Within r2SCAN+rVV10 with HSE06 band edges, Im-3m Ta(110) on P42/mnm MgF2(110) (remark: this method failed a lab check: a barrier's change between two metals on one substrate) is found to have a Schottky barrier to the conduction band of 2.65 eV and a Schottky barrier to the valence band of 6.98 eV.
the body-centered tetragonal In (001)/tetragonal Zr3GeO8 (001) interface was studied in r2SCAN+rVV10 with HSE06 band edges (remark: this method failed a lab check: a barrier's change between two metals on one substrate), where its Schottky barrier to the conduction band equals 1.21 eV and its Schottky barrier to the valence band equals 4.51 eV.
the orthorhombic MoP2 (010)/tetragonal MgF2 (110) interface was studied in r2SCAN+rVV10 with HSE06 band edges (remark: this method failed a lab check: a barrier's change between two metals on one substrate), where its Schottky barrier to the conduction band equals 3.36 eV and its Schottky barrier to the valence band equals 6.27 eV.
Within r2SCAN+rVV10 with HSE06 band edges, the tetragonal W5Si3 (110)/orthorhombic Ba2ZnSb2 (010) interface (remark: this method failed a lab check: a barrier's change between two metals on one substrate) is found to have a Schottky barrier to the conduction band of 0.0967 eV and a Schottky barrier to the valence band of 0.518 eV.